Calculated properties

r²SCAN predicts that a (112)-oriented surface of P₄Pa₃Ru₇ in No. 12 has a work function Φ of 4.00 eV.
AMSET without the carriers' screening of phonons (r2SCAN's bands fitted to HSE06's, with spin-orbit coupling) gives CuCd2GaTe4 in I-42m a hole mobility at room temperature (AMSET) of 109 cm²/Vs, a maximum p-type power factor at room temperature from AMSET of 11.1 μW/(cm K²), a Seebeck coefficient calculated with AMSET at room temperature and a hole concentration of 10¹⁹ cm⁻³ of 254 uV/K, a p-type zT_max at room temperature for an assumed κ_lat of 0.25, an AMSET-calculated p-type mobility at room temperature along the axis with the second-highest mobility of 116 cm²/Vs and an inverse hole lifetime due to polar phonons in the impurity-free crystal at room temperature of 33.8 per ps.
HSE06, with r2SCAN's spin-orbit correction gives AgGaMgSe₃ in No. 8 a calculated energy gap of the photodiode's absorbing layer of 1.30 eV.
r²SCAN predicts that Cd2Nb2O7 in Fd-3m has a maximum phonon frequency ω_max at the Gamma point (no NAC) of 889 cm^-1.
r²SCAN predicts that N₂Y₂Zr in No. 71 has a B0 of 132 GPa.
Meep, on r2SCAN predicts that AgCa₂In in No. 225 has an image contrast of the mask's dense lines of 94.8 % and a mask's best-focus shift between two pitches of 12.3 nm.
r²SCAN predicts that a (103)-oriented surface of spinel CuInS₄Sn in No. 74 has a surface formation energy of 0.53 J m⁻².
r2SCAN, for the best-conducting or the mean polarisation predicts that Ge₃Ta₅ in No. 140 (remark: above a zero of ε1 at 1.78 eV that is too damped to count) has a lowest plasmon energy (best-conducting or mean polarization) of 20.76 eV.
r2SCANh predicts that ordered Mg₀.₆Hg₀.₄Se in No. 5 has a calculated band gap Eg of 2.05 eV.
r²SCAN gives As₄Se₅ in No. 4 a heat of formation of -0.10 eV atom⁻¹.
r²SCAN gives a (100)-oriented surface of Fe₃Ir in No. 123 a surface formation energy of 2.53 J m⁻².
r2SCAN's bands fitted to HSE06's (without spin-orbit coupling) gives S₂SeZn₃ in No. 9 (temperature: 900, bands: hse06, carriers: holes, doping: 19) a HSE06 band gap of the band structure used of 2.90 eV.
G0W0@r2SCAN gives Ca₂Hf₇O₁₆ in No. 148 a G0W0 Fermi surface complexity factor for holes of 0.9, a G₀W₀ quasiparticle hole mass in the direction of smallest mass of 3.14 m₀, a maximum directional hole effective mass (G₀W₀) of 14.5 m₀, an assured Fermi surface complexity factor for holes from G0W0 of 0.9 and an assured hole density-of-states effective mass (G0W0) of 3.47 m₀.
OFR2 gives antiperovskite Co3SnC in Pm-3m a magnetization M of 0.45 μB per atom.
HSE predicts that MgB₂O₄ (magnesium metaborate) in No. 60 has a calculated band gap Eg of 7.04 eV.
r2SCAN, from the optical spectrum gives A15 Mo3Sn in Pm-3n a free-carrier plasma frequency ωp of 5.38 eV.